DFT results

Calculations on Mg substituting for Cd (site 4 of 6) in Cd6HgSe7 (space group R3m) (1 in 18) with vdW-DF2 (remark: doubtful: it includes the strain energy of another functional's geometry) yield a substitution energy of -1.67 eV.

Calculations on antimony substituting for tellurium (Sb_Te) in Rb2TeCl2Br4 (space group No. 87) (substituted fraction x = 1/4) with PET-OMat-S (machine-learned potential) yield a substitution energy of -0.48 eV.

With PET-MAD-S 1.6 (machine-learned potential), we obtain for Pb substituting for Bi (site 1 of 2) in SiBi4Te7 (space group P-3m1) (1 in 16) (remark: doubtful: it includes the strain energy of another functional's geometry) a substitution energy of -0.41 eV.

Calculations on Br substituting for O (2-fold site) in AgAlO2 (space group Pna21) (1 in 16) with r²SCAN+rVV10 yield a substitution energy of 3.51 eV.

With DFT-PBEsol, we obtain for Se substituting for B in Ta3B2 (space group P4/mbm) (1 in 12) a substitution energy of 2.15 eV.

With DFT-PBEsol, we obtain for tin substituting for vanadium (Sn_V) in WV2O6 (space group No. 136) (substituted fraction x = 1/8) (remark: doubtful: this method may have relaxed the cell to another structure than the given one) a substitution energy of 2.35 eV.

With DFT (LDA), we obtain for Ru substituting for Ir in TaIrSi (space group F-43m) (1 in 16) (remark: doubtful: it includes the strain energy of another functional's geometry) a substitution energy of 1.46 eV.

Calculations on niobium substituting for tantalum (Nb_Ta) (site 1 of 2) in LaYTa2O8 (space group No. 5) (substituted fraction x = 1/4) with DFT-r2SCAN yield a substitution energy of 0.43 eV.

With DFT-r2SCAN, we obtain for zinc substituting for gallium (Zn_Ga) (site 3 of 3) in LaGa3 (space group No. 12) (substituted fraction x = 1/24) a substitution energy of 0.02 eV.

Calculations on In substituting for Ru in Ru2NiAg (space group Cmmm) (1 in 18) with SG4 (remark: doubtful: it includes the strain energy of another functional's geometry) yield a substitution energy of -1.17 eV.

With DFT-r2SCAN, we obtain for La substituting for Hf in Hf2TiSe4Te2 (space group C2/m) (1 in 6) (remark: doubtful: it includes the strain energy of another functional's geometry) a substitution energy of -0.07 eV.

With r²SCAN+SOC, we obtain for Cd substituting for Nb in D022 NbPd3 (space group I4/mmm) (1 in 9) (remark: doubtful: it includes the strain energy of another functional's geometry) a substitution energy of 0.42 eV.

With DFT-HSE06, we obtain for In substituting for Bi in Ca4Bi2Sb (space group I-42d) (1 in 8) a substitution energy of 0.28 eV.

With r²SCAN+rVV10, we obtain for manganese substituting for scandium (Mn_Sc) in LaScAl2 (space group No. 225) (substituted fraction x = 1/8) a substitution energy of 1.00 eV.

With DFT-PBEsol, we obtain for iridium substituting for tungsten (Ir_W) in 2H-WSe2 (space group No. 194) (substituted fraction x = 1/8) (remark: doubtful: it includes the strain energy of another functional's geometry) a substitution energy of 2.92 eV.

With DFT-r2SCAN, we obtain for phosphorus substituting for copper (P_Cu) in rhombohedral LaCuO3 (substituted fraction x = 1/8) (remark: doubtful) a substitution energy of -5.83 eV.

With DFT-r2SCAN, we obtain for antimony substituting for sulfur (Sb_S) (site 5 of 8) in Sn3Pt2S8Se2 (space group No. 156) (substituted fraction x = 1/24) (remark: doubtful: it includes the strain energy of another functional's geometry) a substitution energy of 0.89 eV.

With DFT-HSE06, we obtain for iron substituting for nickel (Fe_Ni) in Zr2NiGe2 (space group No. 12) (substituted fraction x = 1/6) (remark: doubtful: it includes the strain energy of another functional's geometry) a substitution energy of 2.05 eV.

With MACE-MPA-0 (machine-learned potential), we obtain for lead substituting for indium (Pb_In) in CuInSiTe4 (space group No. 82) (substituted fraction x = 1/5) a substitution energy of 0.75 eV.

Calculations on bismuth substituting for selenium (Bi_Se) in MgZn5S5Se (space group No. 156) (substituted fraction x = 1/4) with MACE-MPA-0 (machine-learned potential) yield a substitution energy of 2.66 eV.

Calculations on silicon substituting for carbon (Si_C) in V4Au2CN (space group No. 164) (substituted fraction x = 1/4) with r²SCAN-L (remark: doubtful: it includes the strain energy of another functional's geometry) yield a substitution energy of 3.86 eV.

Calculations on cobalt substituting for aluminum (Co_Al) in Ta2AlC MAX phase (substituted fraction x = 1/8) with DFT-r2SCAN yield a substitution energy of 1.35 eV.

Calculations on silicon substituting for arsenic (Si_As) in AsSBr (space group No. 11) (substituted fraction x = 1/8) with PET-OMat-S (machine-learned potential) (remark: doubtful: it includes the strain energy of another functional's geometry) yield a substitution energy of 0.04 eV.

Calculations on Co substituting for Al in Cu3AlTe4 (space group P-43m) (1 in 4) with r²SCAN+rVV10 (remark: doubtful) yield a substitution energy of 1.30 eV.